Calculated properties

Calculations on a La self-interstitial in cubic Al2 La1 [No. 227] with DFT (r2SCAN) (remark: not checked against measurements; its lowest form is La on Al's site plus Al interstitial; a lower path may exist) yield an activation volume for migration of -9.4 Å3, a Vineyard prefactor of 180 THz and a modulus of the transition state's imaginary vibrational frequency of 1.2 THz.
With DFT (r2SCAN), we obtain for Si vacancy in Mo3Si [Pm-3n] (remark: not checked against measurements) an activation volume for migration of 5.3 Å3 and a modulus of the transition state's imaginary vibrational frequency of 4.3 THz.
Calculations on an Al self-interstitial in monoclinic Al1 Cu1 [No. 12] (beta = 125°) with DFT (r2SCAN) (remark: not checked against measurements; its lowest form is Al on Cu's site plus Cu interstitial) yield a saddle-point volume minus initial-state volume for a jump along b of 0.1 Å3, an attempt frequency for hops along the b axis (Vineyard theory) of 9.6 THz and an absolute value of the imaginary vibrational frequency of the transition state for the hop along b of 1.7 THz.
Calculations on Al on Ru's site paired with one Ru vacancy in RuAl [Pm-3m] with DFT (r2SCAN) (remark: not checked against measurements; uses lower magnetic states in which it wasn't relaxed) yield an activation volume for migration of 3.1 Å3, a Vineyard prefactor of 2.4 THz and a modulus of the transition state's imaginary vibrational frequency of 3.3 THz.